- Sn₃PtSr₂ in Fmmm, no. 69: r²SCAN DOS at the Fermi level 0.40 per eV per atom
- ordered Hf₀.₅Zr₄.₅Al in P4/mmm, no. 123: r²SCAN DOS at the Fermi level 0.95 per eV per atom
- In₂CuPt₉ in P4/mmm, no. 123: r²SCAN DOS at the Fermi level 0.96 per eV per atom
- PdBa₄TeI₂ in P2/m, no. 10: r2SCAN+rVV10 DOS at the Fermi level 0.51 per eV per atom
- Ag₂Ba₃N in C2/c, no. 15: r²SCAN DOS at the Fermi level 0.45 per eV per atom
- Ru₂MgBaGe₂ in P4mm, no. 99: r²SCAN DOS at the Fermi level 0.51 per eV per atom
- GaZn₃Pd₄La₂ in P-4m2, no. 115: r²SCAN DOS at the Fermi level 0.54 per eV per atom
- Co₆TiSc₅ in Cmmm, no. 65: r²SCAN DOS at the Fermi level 0.36 per eV per atom